Q: What does rVV10 give for WMoTe4 (space group P-6m2)?
A: The volume is 26.6 A^3/atom.

Task: estimate the GGA-PBEsol result for the (10-10) surface of 4H-SiC (space group P63mc) (5.3 Å film, hydrogen-capped).
Answer: VBM depth below vacuum 5.09 eV